Compound & Symmetry & Case & Theory & Remark & Result \\
\hline
the reaction SiF2I2* → SiFI2* + F* on Si-terminated tetragonal WSi2(112) & - & - & harmonic transition-state theory on RPBE//rev-vdW-DF2 & a lower path, on which other bonds change too, may exist; the reactant is unbound in this method, so this means little & decadic logarithm of the forward rate coefficient in s⁻¹ at 200 °C 1.5; decadic logarithm of the forward rate coefficient in s⁻¹ at 300 °C 3.5; decadic logarithm of the forward rate coefficient in s⁻¹ at 400 °C 4.9 \\
freestanding (001)-oriented HfO$_{2}$ thin film 6 cation layers thick, cut from the ferroelectric orthorhombic Pca2_1 phase & - & polar axis c, 1×2 cell, with 2 × (OH⁻ added on the positive face and H⁺ added on the negative face) per 52 Å² cell & HSE06 on r²SCAN+rVV10 geometries & not checked against measurements; sensitive to the arrangement of H & difference in vacuum energy level, positively poled face minus negatively poled face 1.17 eV \\
magnesium- and silicon-codoped wurtzite Al$_{0.75}$Sc$_{0.25}$N, with 8.33% and 8.33% of cation sites occupied, respectively & - & stress-free, one quasi-random Al28Sc12Si4Mg4N48 cell & DFT (PBEsol) & - & c-axis longitudinal speed of sound under open-circuit conditions 8.86 km s⁻¹ \\
clean W(110) & - & ordered monolayer of the phosphonic acid C11H25O3P (R-PO(OH)2 → RPO3H* + ½ H2, R = undecyl), 4.72 molecules per nm², 1 per cell & rev-vdW-DF2 & this kind of calculation missed its lab check & monolayer thickness (top atom of the uncoated surface to top atom of the molecules, excluding H) 15.2 Å \\
gas-phase dissociative ionization e⁻ + AlCl3(py) → AlCl2(py) + Cl⁺ + 2 e⁻ & - & py: pyridine & r²SCAN-D4//ωB97X-D3(BJ) & not checked against measurements & 0 K thermochemical limit for the reaction 18.24 eV \\
*CH$_{3}$NC(CH$_{3}$)NCH → *CH$_{3}$NC(CH$_{3}$)NC + *H over Ru(10$\bar{1}$5) & - & - & optB88-vdW//rev-vdW-DF2 & not checked against measurements & reaction energy for separately adsorbed reactants and products -0.41 eV \\
the reaction Ir(acac)3* → Ir(CH3C(O)CC(CH3)O)(acac)2* + H* on Ir(111) precovered with 5.0 O per nm² & - & 1.61 nm² cell, acac: acetylacetonate & harmonic transition-state theory on r²SCAN+rVV10//rev-vdW-DF2 & the same calculation in rev-vdW-DF2 missed its lab check on clean surfaces' barriers; may be too fast, as any rise to the separated fragments isn't counted & decadic logarithm of the forward rate coefficient in s⁻¹ at 200 °C 8.7; decadic logarithm of the forward rate coefficient in s⁻¹ at 300 °C 9.4; decadic logarithm of the forward rate coefficient in s⁻¹ at 400 °C 10.0 \\
amorphous SiO2 with 4.1 OH per nm² & - & reaction O-[C3H9Si]* + HfCp(NMe2)3 → O-Hf(C5H5)(NMe2)2* + [C3H9Si]NMe2 (HfCp(NMe2)3 = (cyclopentadienyl)tris(dimethylamido)hafnium) at a full inhibitor layer of (dimethylamino)trimethylsilane (bound by SiMe3(NMe2) + H* → SiC3H9* + C2H7N; 2.8 per nm²), 1.45 nm² cell & ωB97M-V//r²SCAN+rVV10 & not checked against measurements; one patch of a glass that a learned potential made; the slab has a lower form & reaction energy from the separated reactants to the adsorbed products -0.46 eV; overall reaction energy, separated reactants to separated products -0.30 eV \\
a-Al$_{2}$O$_{3}$ (7.2 OH/nm²) & - & RuO4 adsorbed, 1.11 nm² cell & transition-state theory on rev-vdW-DF2//r²SCAN+rVV10 & not checked against measurements; includes a surface proton's move; one patch of a glass that a learned potential made; the slab has a lower form & Arrhenius activation energy E$_{a}$,des for desorption of the intact molecule, T = 250 °C 0.57 eV; common logarithm of k$_{des}$ in s⁻¹ for the molecularly adsorbed species leaving intact at 150 °C 9.1; common logarithm of k$_{des}$ in s⁻¹ for the molecularly adsorbed species leaving intact at 250 °C 10.4; common logarithm of k$_{des}$ in s⁻¹ for the molecularly adsorbed species leaving intact at 350 °C 11.3; common logarithm of k$_{des}$ in s⁻¹ for the molecularly adsorbed species leaving intact at 450 °C 11.9 \\
zirconium(IV) oxide (ZrO$_{2}$) & P4$_{2}$/nmc & Zn interstitial defect & r²SCAN with HSE06 band edges & a lower state may be missing; the host's gap may be too narrow & (2+/0) level relative to the valence band maximum 4.93 eV; (2+/0) level's depth below the conduction band minimum 0.78 eV \\
Cu at the Σ3 symmetric tilt GB (coherent twin, plane (112), axis [1$\bar{1}$0]) in bcc Mo & - & 1.37 solute atoms per nm² & r2SCAN meta-GGA & this method missed its lab check & ΔE$_{seg}$ of the lowest-energy segregation site vs. the most stable bulk Mo site (negative = favourable) -0.32 eV \\
a-InGaZnO$_{4}$ (cooling rate 270 K/ps) & - & Zn atom (bonded to 3 O; to 4 O without the defect; 1.74 Å from the defect) at an O vacancy (charge 0; the missing O was bonded to 2 In and 1 Zn; nearest metals Zn at 1.7 Å, In at 1.8 Å, In at 2.3 Å, Ga at 3.2 Å and Ga at 3.2 Å) & r2SCAN meta-GGA & such values missed their lab check; a learned potential made the glass & ⁶⁷Zn quadrupolar coupling constant C_Q 11.9 MHz; quadrupolar asymmetry parameter η$_{Q}$ 0.25 \\
reaction cyclo[C(CH$_{2}$CH$_{3}$)(SiH)CHCHCHCH]* → cyclo[C(CH$_{2}$CH$_{3}$)(Si)CHCHCHCH]* + H* on Si-terminated NiSi$_{2}$(111) & - & - & RPBE//rev-vdW-DF2 & not checked against measurements & reaction energy for separately adsorbed reactants and products 0.12 eV \\
β-Si$_{3}$N$_{4}$ (0001) with surface densities of 6.0 nm⁻² for NH$_{2}$ and 6.0 nm⁻² for NH & - & C atom (in C4H11NSi; bonded to 3 H and C; one of 2 alike) of the adsorbed product of the step N-SiH2(NEt2)* + H → N-SiH2(NEtCHMe)* + H2 (earlier: SiH2(NEt2)2 binds at N-H and loses NEt2 as HNEt2), coverage 0.67 per nm² & HSE06 ΔSCF on r²SCAN+rVV10 geometries & not checked against measurements; the product may have lower forms & core-level C 1s binding-energy shift (relative to C bonded to 3 H and C in gaseous SiH2(NEt2)2) -0.86 eV \\
rutile TiO2 with 1 Al for Ti and 1 Ta for Ti in 8 formula units & - & lowest arrangement found, (001) film at +2% biaxial strain, space group Cm & DFT (PBEsol) & not checked against measurements & min. optical phonon freq. at Γ (24 atoms/cell, no NAC) 22 cm^-1; highest zone-centre optical phonon frequency in the 24-atom cell without LO-TO splitting 810 cm^-1 \\
P21/c monoclinic phase of ZrO$_{2}$ with La dopants at 12.5% of cation sites and charge-neutralizing O vacancies at 3.12% of sites & - & clamped to the polar phase's (001) plane at -2% biaxial strain, in its own lowest orientation, one quasi-random Zr28La4O62 cell & HSE06 on r²SCAN+rVV10 geometries & not checked against measurements & calculated bandgap (counting any defect levels) 5.2 eV \\
scandium trialuminide (Al$_{3}$Sc) & Pm$\bar{3}$m & hydrogen atoms inserted at random interstitial positions, 5.8 per 100 lattice sites, begun on the site that a DFT search chose & DFT (PBEsol) & the interstitials may not be on their most stable site & typical nearest-neighbour H–H separation 3.86 Å; typical distance d(H–Sc) to the closest Sc atom 2.04 Å; typical distance d(H–Al) to the closest Al atom 1.85 Å; typical nearest-neighbour Sc–Sc separation 4.06 Å; typical distance d(Sc–Al) to the closest Al atom 2.83 Å; typical nearest-neighbour Al–Al separation 2.85 Å \\
elemental silicon (Si) & Fd$\bar{3}$m & Shockley partial with its Burgers vector at 90° to the dislocation line, Burgers vector 1/6⟨112⟩, line along ⟨110⟩, glide plane (111), core structure: glide set, with the single-period reconstruction, dipole array with cores 19 Å apart & r2SCAN meta-GGA & not checked against measurements & most acute bond angle at the dislocation core 97 °; max. bond angle in the core region 134 °; (ΔV/V$_{bulk}$)_min of the atomic Voronoi cells at the core -6.1 %; maximum change in atomic Voronoi volume relative to bulk at the dislocation core 6.3 % \\
moly disilicide (MoSi$_{2}$) & I4/mmm & off-center substitutional B at the Mo site & r2SCAN meta-GGA & - & relaxation volume in a 225-site supercell 3.3 Å3; shortest defect–Si distance 1.95 Å; off-centre displacement of the B defect atom from its site 1.38 Å; Q$_{Bader}$(B), defect atom -1.84 e \\
gas-phase ion-pair formation e⁻ + InMeI → InMe⁺ + I⁻ + e⁻ & - & - & ωB97M-V//ωB97X-D3(BJ) & not checked against measurements & 0 K thermochemical limit for the reaction 6.07 eV \\
gas-phase reaction HfCl3(NiPr2) → HfHCl3 + iPrN=CMe2 & - & - & PBE0-D3(BJ) & not checked against measurements; the saddle lies below the separated products & single-step barrier height in enthalpy at 298 K 169.7 kJ/mol; entropy change from reactants to transition state at 298 K and 1 bar, one step -4 J/(mol K) \\
the gas-phase dissociative ionization e⁻ + Sc(SiH3)Cl2 → ScCl2⁺ + SiH3 + 2 e⁻ & - & - & B2GP-PLYP-D3(BJ)//ωB97X-D3(BJ) & not checked against measurements & 0 K thermochemical limit for the reaction 9.54 eV \\
missing germanium atom near the interface of pseudomorphic Si$_{0.5}$Ge$_{0.5}$ on Si(001) & - & 0.7 Å into the Si0.5Ge0.5 from interface 1, at a site bonded to 1 Ge + 3 Si, Fermi level at the VBM of Si0.5Ge0.5, against Ge & r2SCAN meta-GGA & one site in one model; a nearby site is lower; a lower state of another sort isn't counted; includes a wider rearrangement of the stack; not checked against measurements & E$_{form}$(q = 0) 3.11 eV; E$_{form}$(q = -1) 3.29 eV \\
amorphous MoO$_{3}$, OH coverage 4.1 nm⁻² (native MoOx model) & - & tetrakis(dimethylamido)hafnium adsorbed on a full inhibitor layer of butanethiol (bound by BuSH + OH* → C4H9S* + H2O; 4.1 per nm²), less one molecule per cell,, 1.46 nm² cell & optB88-vdW//r²SCAN+rVV10 & not checked against measurements; one patch of a glass that a learned potential made & non-dissociative adsorption energy (negative if bound) -1.34 eV \\
amorphous Cu$_{50}$Ta$_{50}$ with one Cu atom replaced by Ti & - & mean over sites & RPBE on r²SCAN geometries & not checked against measurements; a learned potential made the glass; only 2 sites gave a value & ΔE$_{sub}$, reference: bulk Ti, bulk Cu 0.16 eV \\
Si(GeH$_{3}$)(SiH$_{3}$)$_{2}$-H + HF$_{2}$⁻ (aqueous Si-H cleavage, SiGe cluster model) & - & 3 further explicit waters, etchant at 1 mol/L, an alternative to the lowest path found, associative path & PBE0-D3(BJ)/SMD//B3LYP-D4 & this method missed its lab check & Gibbs energy of activation at 25 °C taken as the largest increase from the reactants or any preceding minimum 102.2 kJ/mol \\
Ta & Im-3m & (5 5 -2) surface, unreconstructed, vicinal to (110) & r²SCAN+rVV10 on rescaled PBEsol geometries & not checked against measurements; run without spin, though a magnetic state lies lower & work function Φ 4.3 eV \\
initially bare anatase TiO2(101), after adsorbing 0.9 HBr per nm² & - & 1.16 nm² cell & r²SCAN+rVV10 & from a provisional projection & average O-Ti back-bond ICOHP before surface modification (bonds that stay intact, surface O that receives 1 added H) -5.92 eV; mean ICOHP of remaining oxygen–titanium back bonds after the modification at surface O attached to 1 added H -3.67 eV \\
the gas-phase reaction [GaH2(NH2)]2 → 2 GaH2(NH2) & - & - & r²SCAN-D4//PBE0-D3(BJ) & not checked against measurements & ΔH$_{diss}$(298 K) 191.8 kJ/mol \\
lone aluminum adatom on suspended monolayer 1H-WSe$_{2}$ with one W vacancy and its entire first Se coordination shell of six atoms also vacant & - & - & r²SCAN+rVV10 & not checked against measurements; the empty opening is metastable; the atom falls into the opening, which then holds it; leaving the opening costs more & through-plane migration barrier across the sheet from the landing site 0.00 eV \\
clean MgO(100) & - & etch step *OH + *OH → *O + H2O(g) (H2O forming from OH and a neighbouring OH; once the site has reacted with 2 HF), 1.41 nm² cell & rev-vdW-DF2//r²SCAN+rVV10 & not checked against measurements; a better way to the gas may need less; a higher saddle may lie on the way; the initial surface may have a lower form; the saddle covers only a later part of the step & ΔE$_{overall}$ (maximum of later-state minus earlier-state energy, incl. desorption) 1.42 eV \\
ZrO$_{2}$:Ce (Pca2₁, Ce on 3.12% of cation sites) & - & stress-free, one quasi-random Zr31CeO64 cell, uniform polarization reversal through the tetragonal structure & r²SCAN+rVV10 & - & volume per cation at the transition state 34.19 Å3; calculated bandgap (at the transition state) 2.6 eV \\